Calculated properties

r2SCAN+rVV10 shifted to the HSE06 gap predicts that C12H17N3O2 (P-1) has a n∞ of 1.75, a high-frequency dielectric constant ε∞ of 3.06, a refractive index at 589 nm of 1.82, a Δn(λ → ∞) of 0.506, a birefringence Δn at 589 nm of 0.618 and an Abbe coefficient of 14. r2SCAN+rVV10 shifted to the HSE06 gap predicts that La7TcBr12 (R-3) has a n∞ of 3.35, a high-frequency dielectric constant ε∞ of 11.2, a refractive index at 589 nm of 2.46, a Δn(λ → ∞) of 1.886, a birefringence Δn at 589 nm of 0.244 and a photon energy hν at the 1 per micron onset of direct absorption of 0.39 eV.